{"formula": "A15 Nb3Ge", "sg": "Pm-3n", "case": "Na substituting for Nb, 1 in 24", "xc": "SCAN+rVV10", "remark": "doubtful: it includes the strain energy of another functional's geometry", "substitution energy [eV]": 2.3}
{"formula": "Zr4S2Se5Te", "sg": "P3m1, No. 156", "case": "As at the S position (site 1 of 2), substituted fraction x = 1/6", "xc": "HSE06+D3(BJ)", "substitution energy [eV]": 2.9}
{"formula": "CaGe2O5", "sg": "Pbam", "case": "Na substituting for Ca, 1 in 4", "xc": "r2SCAN meta-GGA", "substitution energy [eV]": 5.8}
{"formula": "ZrPtGa", "sg": "P-62c, No. 190", "case": "Hf at the Zr position, substituted fraction x = 1/12", "xc": "SG4", "remark": "doubtful: it includes the strain energy of another functional's geometry", "substitution energy [eV]": 0.1}
{"formula": "Sr2CdAsSb", "sg": "Cmc21", "case": "Se substituting for Sb, 1 in 6", "xc": "r2SCAN meta-GGA", "remark": "doubtful", "substitution energy [eV]": -0.7}
{"formula": "Co3Si", "sg": "Fm-3m, No. 225", "case": "Ge at the Si position, substituted fraction x = 1/8", "xc": "r2SCAN meta-GGA", "substitution energy [eV]": 0.9}
{"formula": "Mg3CdSn2O8", "sg": "C2/m, No. 12", "case": "Sb at the Sn position, substituted fraction x = 1/4", "xc": "DFT-LDA", "remark": "doubtful: it includes the strain energy of another functional's geometry", "substitution energy [eV]": 1.8}
{"formula": "Zr3AlS", "sg": "Cmcm, No. 63", "case": "Pb at the Zr position (15-fold site), substituted fraction x = 1/18", "xc": "r2SCAN+SOC", "remark": "doubtful: it includes the strain energy of another functional's geometry", "substitution energy [eV]": 2.2}
{"formula": "Cs2Ag2HfSe4", "sg": "C222", "case": "Nb substituting for Hf, 1 in 4", "xc": "DFT (PBEsol)", "substitution energy [eV]": 2.4}
{"formula": "ordered Cd0.75Hg0.25Te", "sg": "Amm2, No. 38", "case": "Ag at the Hg position, substituted fraction x = 1/4", "xc": "r2SCAN+SOC", "remark": "doubtful: it includes the strain energy of another functional's geometry", "substitution energy [eV]": 0.6}
{"formula": "RuPdGeSi", "sg": "Pmn21", "case": "Pb substituting for Si, 1 in 8", "xc": "HSE06 hybrid DFT", "remark": "doubtful: it includes the strain energy of another functional's geometry", "substitution energy [eV]": 2.5}
{"formula": "A15 Ta3Au", "sg": "Pm-3n, No. 223", "case": "Lu at the Au position, substituted fraction x = 1/8", "xc": "HSE06 hybrid DFT", "substitution energy [eV]": 1.5}
{"formula": "Cu3Au-type MnPt3", "case": "Bi at the Mn position, substituted fraction x = 1/8", "xc": "DFT-LDA", "remark": "doubtful: it includes the strain energy of another functional's geometry", "substitution energy [eV]": 1.2}
{"formula": "chalcopyrite CuGaTe2", "sg": "I-42d", "case": "Cl substituting for Te, 1 in 16", "xc": "HSE06 hybrid DFT", "remark": "doubtful: it includes the strain energy of another functional's geometry", "substitution energy [eV]": 0.9}
{"formula": "Ti2RuZn", "sg": "P4/mmm, No. 123", "case": "Al at the Zn position, substituted fraction x = 1/8", "xc": "r2SCAN meta-GGA", "substitution energy [eV]": -0.3}
{"formula": "GaB2P3", "sg": "Cm, No. 8", "case": "Sn at the P position (site 2 of 6), substituted fraction x = 1/12", "xc": "r2SCAN meta-GGA", "substitution energy [eV]": 2.5}